Calculated properties

Compound  Symmetry  Case  Functional  Remark  Average outward movement of the atoms coordinating the defect site [Å]  Maximum host-atom displacement [Å]
Lu2O2Se  No. 194  neutral vacant oxygen site, 30-atom cell  DFT-r2SCAN  -  0.042  0.052
La2N6P2Sr  No. 2  neutral vacant nitrogen site (site 3 of 3), 33-atom cell  DFT-r2SCAN  -  -0.371  0.765
CuGe4La2Mn3  No. 115  neutral lanthanum antisite on the manganese site (site 1 of 3), 30-atom cell  DFT-r2SCAN  -  0.259  0.264
MgNi4P2  No. 136  neutral nickel antisite on the magnesium site, 28-atom cell  DFT-r2SCAN  -  -0.027  0.223
F6LiRbSi  No. 149  neutral vacant fluorine site, 27-atom cell  DFT-HSE06  -  -0.022  0.156
Ga3La4Rh  No. 25  neutral vacant lanthanum site (next to 5 Ga and 2 Rh), 32-atom cell  DFT-r2SCAN  -  0.045  0.234
AlC2Mn4Sn  No. 187  neutral vacant carbon site, 32-atom cell  DFT-r2SCAN  not the ground state  0.051  0.065
K3Ta2PbO9  P-3m1  neutral K vacancy (site 1 of 2), 30-atom cell  DFT-r2SCAN  -  0.020  0.052